Computed values

| compound | symmetry | theory | result |
|---|---|---|---|
| Ag6PdF12 | R-3, no. 148 | r²SCAN | states at the Fermi level per eV per atom of its element (Ag 4d) 0.86; states at the Fermi level per eV per atom of its element (Pd 4d) 0.21; states at the Fermi level per eV per atom of its element (F 2p) 0.19 |
| Mn2CuAu9 | P4/mmm, no. 123 | r²SCAN | states at the Fermi level per eV per atom of its element (Mn 3d) 0.28; states at the Fermi level per eV per atom of its element (Cu 3d) 0.060; states at the Fermi level per eV per atom of its element (Au 5d) 0.11 |
| Ba5SrAu5 | C2/m | r²SCAN | states at the Fermi level per eV per atom of its element (Ba 5d) 0.75; states at the Fermi level per eV per atom of its element (Sr 4d) 0.43; states at the Fermi level per eV per atom of its element (Au 5d) 0.021 |
| AgMo6Te6 | C2/m, no. 12 | r²SCAN+rVV10 | states at the Fermi level per eV per atom of its element (Ag 4d) 0.10; states at the Fermi level per eV per atom of its element (Mo 4d) 0.21; states at the Fermi level per eV per atom of its element (Te 5s) 0.003; states at the Fermi level per eV per atom of its element (Te 5p) 0.35 |
| La4NiIn | C2/c, no. 15 | r²SCAN | states at the Fermi level per eV per atom of its element (La 5d) 0.78; states at the Fermi level per eV per atom of its element (La 4f) 0.085; states at the Fermi level per eV per atom of its element (Ni 3d) 0.29; states at the Fermi level per eV per atom of its element (In 5s) 0.031; states at the Fermi level per eV per atom of its element (In 5p) 0.46 |
| MnInCr4S8 | F-43m, no. 216 | r²SCAN | states at the Fermi level per eV per atom of its element (Mn 3d) 0.44; states at the Fermi level per eV per atom of its element (In 5s) 0.15; states at the Fermi level per eV per atom of its element (In 5p) 0.18; states at the Fermi level per eV per atom of its element (Cr 3d) 0.62; states at the Fermi level per eV per atom of its element (S 3p) 0.12 |
| Mg4In7Al | P-3m1, no. 164 | r²SCAN | states at the Fermi level per eV per atom of its element (In 5s) 0.14; states at the Fermi level per eV per atom of its element (In 5p) 0.38; states at the Fermi level per eV per atom of its element (Al 3p) 0.24 |
| Y2Zn3In | Fmmm, no. 69 | r²SCAN | states at the Fermi level per eV per atom of its element (Y 4d) 1.14; states at the Fermi level per eV per atom of its element (Zn 3d) 0.014; states at the Fermi level per eV per atom of its element (In 5s) 0.012; states at the Fermi level per eV per atom of its element (In 5p) 0.27 |
| Ca12Pd6Sn | Im-3, no. 204 | r²SCAN | states at the Fermi level per eV per atom of its element (Ca 3d) 0.28; states at the Fermi level per eV per atom of its element (Pd 4d) 0.080; states at the Fermi level per eV per atom of its element (Sn 5s) 0.005; states at the Fermi level per eV per atom of its element (Sn 5p) 0.28 |
| TaRh2Au | P4/mmm, no. 123 | r²SCAN | states at the Fermi level per eV per atom of its element (Ta 5d) 0.20; states at the Fermi level per eV per atom of its element (Rh 4d) 0.079; states at the Fermi level per eV per atom of its element (Au 5d) 0.031 |
| LaGdOs2P2O2 | P4mm, no. 99 | r²SCAN | states at the Fermi level per eV per atom of its element (La 5d) 0.066; states at the Fermi level per eV per atom of its element (La 4f) 0.013; states at the Fermi level per eV per atom of its element (Gd 5d) 0.071; states at the Fermi level per eV per atom of its element (Gd 4f) 0.007; states at the Fermi level per eV per atom of its element (Os 5d) 0.50; states at the Fermi level per eV per atom of its element (P 3p) 0.10 |
| SrLa2Mg9 | R-3m, no. 166 | r²SCAN | states at the Fermi level per eV per atom of its element (Sr 4d) 1.08; states at the Fermi level per eV per atom of its element (La 5d) 1.96; states at the Fermi level per eV per atom of its element (La 4f) 0.15 |
| La3Ni2Al2 | Pbcm, no. 57 | r²SCAN | states at the Fermi level per eV per atom of its element (La 5d) 0.84; states at the Fermi level per eV per atom of its element (La 4f) 0.10; states at the Fermi level per eV per atom of its element (Ni 3d) 0.43; states at the Fermi level per eV per atom of its element (Al 3p) 0.55 |
| HfTa2Cr8Al | P3m1, no. 156 | r²SCAN | states at the Fermi level per eV per atom of its element (Hf 5d) 0.30; states at the Fermi level per eV per atom of its element (Ta 5d) 0.31; states at the Fermi level per eV per atom of its element (Cr 3d) 0.71; states at the Fermi level per eV per atom of its element (Al 3p) 0.098 |
| V2CrZn | P4/mmm, no. 123 | r²SCAN | states at the Fermi level per eV per atom of its element (V 3d) 0.30; states at the Fermi level per eV per atom of its element (Cr 3d) 0.15; states at the Fermi level per eV per atom of its element (Zn 3d) 0.007 |
| Sc4Cu3Zn | Pmmm | r²SCAN | states at the Fermi level per eV per atom of its element (Sc 3d) 0.84; states at the Fermi level per eV per atom of its element (Cu 3d) 0.10; states at the Fermi level per eV per atom of its element (Zn 3d) 0.017 |
| Pd5Au5Al2 | C2/m | r²SCAN | states at the Fermi level per eV per atom of its element (Pd 4d) 0.29; states at the Fermi level per eV per atom of its element (Au 5d) 0.11; states at the Fermi level per eV per atom of its element (Al 3p) 0.37 |
| Sr2Pt4GaAs3 | P-4m2 | r²SCAN | states at the Fermi level per eV per atom of its element (Sr 4d) 0.43; states at the Fermi level per eV per atom of its element (Pt 5d) 0.47; states at the Fermi level per eV per atom of its element (Ga 4s) 0.091; states at the Fermi level per eV per atom of its element (Ga 4p) 0.48; states at the Fermi level per eV per atom of its element (As 4s) 0.070; states at the Fermi level per eV per atom of its element (As 4p) 0.50 |
| Zr2Rh3Sn2 | R3m, no. 160 | r²SCAN | states at the Fermi level per eV per atom of its element (Zr 4d) 0.49; states at the Fermi level per eV per atom of its element (Rh 4d) 0.56; states at the Fermi level per eV per atom of its element (Sn 5s) 0.017; states at the Fermi level per eV per atom of its element (Sn 5p) 0.36 |
| Y2RuCu | P4/mmm, no. 123 | r²SCAN | states at the Fermi level per eV per atom of its element (Y 4d) 0.67; states at the Fermi level per eV per atom of its element (Ru 4d) 0.52; states at the Fermi level per eV per atom of its element (Cu 3d) 0.10 |
| ScCoRuSi2 | I-4m2, no. 119 | r²SCAN | states at the Fermi level per eV per atom of its element (Sc 3d) 0.53; states at the Fermi level per eV per atom of its element (Co 3d) 0.47; states at the Fermi level per eV per atom of its element (Ru 4d) 0.36; states at the Fermi level per eV per atom of its element (Si 3p) 0.13 |
| HfNbSn | I4mm, no. 107 | r²SCAN | states at the Fermi level per eV per atom of its element (Hf 5d) 0.51; states at the Fermi level per eV per atom of its element (Nb 4d) 0.89; states at the Fermi level per eV per atom of its element (Sn 5s) 0.019; states at the Fermi level per eV per atom of its element (Sn 5p) 0.057 |
| Rb4PbPa3O12 | Im-3m, no. 229 | r²SCAN | states at the Fermi level per eV per atom of its element (Pb 6s) 0.002; states at the Fermi level per eV per atom of its element (Pb 6p) 0.024; states at the Fermi level per eV per atom of its element (Pa 6d) 0.014; states at the Fermi level per eV per atom of its element (Pa 5f) 0.31; states at the Fermi level per eV per atom of its element (O 2p) 0.69 |
| LaPtZn | P-6m2, no. 187 | r²SCAN | states at the Fermi level per eV per atom of its element (La 5d) 0.93; states at the Fermi level per eV per atom of its element (La 4f) 0.11; states at the Fermi level per eV per atom of its element (Pt 5d) 0.18; states at the Fermi level per eV per atom of its element (Zn 3d) 0.007 |
| LaGaSi2 | P-3m1, no. 164 | r²SCAN | states at the Fermi level per eV per atom of its element (La 5d) 0.40; states at the Fermi level per eV per atom of its element (La 4f) 0.12; states at the Fermi level per eV per atom of its element (Ga 4s) 0.22; states at the Fermi level per eV per atom of its element (Ga 4p) 0.20; states at the Fermi level per eV per atom of its element (Si 3p) 0.18 |
| PaCo3P | I4mm, no. 107 | r²SCAN | states at the Fermi level per eV per atom of its element (Pa 6d) 0.32; states at the Fermi level per eV per atom of its element (Pa 5f) 0.60; states at the Fermi level per eV per atom of its element (Co 3d) 0.46; states at the Fermi level per eV per atom of its element (P 3p) 0.11 |
| Pd4Te3Se2 | C2/m | r²SCAN | states at the Fermi level per eV per atom of its element (Pd 4d) 0.30; states at the Fermi level per eV per atom of its element (Te 5s) 0.029; states at the Fermi level per eV per atom of its element (Te 5p) 0.50; states at the Fermi level per eV per atom of its element (Se 4p) 0.35 |
| CaZn3Ga2 | Immm, no. 71 | r²SCAN | states at the Fermi level per eV per atom of its element (Ca 3d) 0.32; states at the Fermi level per eV per atom of its element (Zn 3d) 0.009; states at the Fermi level per eV per atom of its element (Ga 4s) 0.025; states at the Fermi level per eV per atom of its element (Ga 4p) 0.38 |
| Ti3ZnC2 | P63/mmc, no. 194 | r²SCAN | states at the Fermi level per eV per atom of its element (Ti 3d) 0.51; states at the Fermi level per eV per atom of its element (Zn 3d) 0.012; states at the Fermi level per eV per atom of its element (C 2p) 0.054 |
| SrCa2LaSe4 | P2/m, no. 10 | r²SCAN+rVV10 | states at the Fermi level per eV per atom of its element (Sr 4d) 0.28; states at the Fermi level per eV per atom of its element (Ca 3d) 0.24; states at the Fermi level per eV per atom of its element (La 5d) 1.01; states at the Fermi level per eV per atom of its element (La 4f) 0.13; states at the Fermi level per eV per atom of its element (Se 4p) 0.037 |
| Sc2NiIr3Si4 | P-4m2, no. 115 | r²SCAN | states at the Fermi level per eV per atom of its element (Sc 3d) 0.62; states at the Fermi level per eV per atom of its element (Ni 3d) 0.31; states at the Fermi level per eV per atom of its element (Ir 5d) 0.31; states at the Fermi level per eV per atom of its element (Si 3p) 0.23 |
| RuRh2Pt | I-4m2, no. 119 | r²SCAN | states at the Fermi level per eV per atom of its element (Ru 4d) 1.17; states at the Fermi level per eV per atom of its element (Rh 4d) 1.22; states at the Fermi level per eV per atom of its element (Pt 5d) 0.76 |